Computed values

DFT-HSE06 predicts that Al substituting for Ga (AlGa) in wurtzite gallium nitride (space group P6_3mc) (neutral) has an Al self-force constant along the softest principal axis of 20.2 eV/Å², an intermediate principal on-site spring constant k_mid of aluminum of 21.5 eV/Å² and an on-site IFC of Al (stiffest axis) of 21.5 eV/Å².

HSE06 ΔSCF on r2SCAN+rVV10 geometries predicts that an N atom (in C4H13N2Si; bonded to 2 C and Si, and to Si of the surface) of reacted SiH(NMe2)3 (split into C4H13N2Si (on Si) and C2H6N (on Si)) on bare Si(100) slab with p(2×2) dimer buckling (coverage 0.85 per nm²) (remark: its lab check passed, but had no case like this; other products may be lower) has a binding energy E_b of the nitrogen 1s level with respect to the vacuum level of the surface without adsorbates (calibrated to one measured line) of 405.29 eV.

HSE06 on r2SCAN+rVV10 geometries gives W in place of Nb at the 180° domain wall on (11-20) in R3c LiNbO3 (the Y wall, charge +1, defect at (0, 0, 0) of the non-polar parent's rhombohedral cell, one defect per 82 Å² of wall) (remark: not checked against measurements; uncorrected for its images' field, which can attract the wall) a defect–domain-wall binding energy (positive = attractive) of 0.006 eV and an absolute domain-to-domain energy difference of the defect of 0.004 eV.

ωB97M-V//ωB97X-D3(BJ) predicts that the gas-phase dissociative electron attachment e⁻ + Hf(NMe2)(OH) → Hf(OH)⁻ + NMe2 (remark: not checked against measurements; an electronic state is unsure) has a minimum energy thermochemically required for the reaction at 0 K of 4.00 eV.

r2SCAN+rVV10 predicts that SiMe3(NHSiMe3) adsorbed on Mo(110), with half a layer of O in threefold hollows (2×1) (coverage 0.89 per nm², intact) has a surface distortion energy of 0.01 eV, an adsorbate distortion energy of 0.06 eV, an interaction energy between the distorted adsorbate and distorted surface of -0.98 eV and an E_ads,nl (nonlocal dispersion part of the adsorption energy) of -0.68 eV.

DFT-HSE06 gives a vacancy–H defect pair (Va_{N}–H_{i}) in beta-silicon nitride (charge +1, spin 1/2, on the N site with 3 Si at a mean 1.73 Å, about Cs symmetry, nucleus: H with 1 Si at 1.54 Å, part of the defect, 2.18 Å from the atom with the most spin) (remark: this charge is never the stable one) an isotropic hyperfine constant a of the ¹H nucleus of 58.1 MHz, a ¹H anisotropic hyperfine constant b (A∥ = a + 2b) of 23.4 MHz, a net spin within the atom's Voronoi cell of 0.210 electrons, a site-projected net spin of s character (PAW sphere) of 0.015 electrons and a p-orbital spin population in the atom's PAW sphere of 0.013 electrons.

scalar-relativistic r2SCAN predicts that an isolated pair of neutral Ti and Ba atoms (lowest electronic state found, positive if the Ba end is positive) has a dipole moment with the atoms 2.2 Å apart of 4.18 D, a dipole moment with the atoms 2.4 Å apart of 4.05 D and a dipole moment with the atoms 2.6 Å apart of 5.05 D.

PBE0-D3(BJ)//ωB97X-D3(BJ) gives the gas-phase dissociative ionization e⁻ + EtNH2 → CH3CHNH2⁺ + H + 2 e⁻ (parent molecule: ethylamine) a minimum energy thermochemically required for the reaction at 0 K of 9.43 eV.